Computed values

## Ba2GeSe4 in P21/m, +1% biaxial strain in the (100) plane
DFT-r2SCAN results
largest Ge–ligand distance in the first coordination shell: 2.365 Å
strain along the (100) plane normal: -1.170 %

## YSO in Cm
MACE-MPA-0 (machine-learned potential) results
remark: without LO-TO splitting
top zone-centre optical mode: 700 1/cm

## Cu2HgSiSeS2Te in Cm, +1% uniaxial strain along [001]
DFT-r2SCAN results
E_strained − E_unstrained: 0.452 meV/atom
tension-positive uniaxial stress: 0.639 GPa

## lanthanum lithium cadmium arsenide (LaLiCdAs2) in P3m1
LDA (VWN) results
computed smallest direct gap: 0.810 eV

## BeHg3S2Te2 in R3m
DFT-PBEsol results
lowest optical-branch frequency at the BZ center (negative for an imaginary mode): 14.12 1/cm

## InAl5SbAs5 in P3m1
DFT (LDA) results
computed smallest direct gap: 0.461 eV

## intermetallic RhAgCu5Al in Pmm2
PBEsol+DMFT results
computed E_gap: 0.00 eV

## sulfuryl chloride in Fdd2, at 4 GPa
MACE-MPA-0+D3(BJ) (machine-learned potential) results
remark: doubtful: it relaxed to a cell whose proportions differ from the given one's by over 8%
volume per atom: 18.0 Å³/atom

## MgZn3S3Te in P3m1, +4.5% shear strain between [0001] and [1-100]
PET-MAD-S 1.6+D3(BJ) (machine-learned potential) results
E_strained − E_unstrained: 2.878 meV/atom
shear stress τ: 0.893 GPa

## double perovskite Ba2CdWO6 in Fm-3m
MACE-MPA-0 (machine-learned potential) results
volume per atom: 15.4 Å³/atom

## intermetallic LiScInAl in Pmmm
SCAN+rVV10 results
E_form: -0.44 eV atom⁻¹

## calcium peroxide in Pa-3
DFT-PBEsol results
harmonic average of the effective mass of holes over crystal directions: 1.823 mₑ

## intermetallic TaNb3Mo3Al in R3, -0.75% biaxial strain in the (11-20) plane
DFT-PBEsol results
volume per atom: 16.3 Å³/atom

## lanthanum cerium tin oxide (LaCe2SnO) in P4/mmm
DFT-HSE06 results
average DOS within approximately ±0.2 eV of the Fermi level: 0.714 states/eV per atom
spin polarization ratio near the Fermi energy: 14.02 %
max. atomic spin moment m_s: 1.015 Bohr magnetons

## AgAlSiTe2Se2 in P1
rSCAN results
remark: doubtful: it includes the strain energy of another functional's geometry
E_form: -0.44 eV atom⁻¹

## intermetallic AuCu4Mg3Zn in Fmm2
DFT-HSE06 results
computed E_gap: 0.00 eV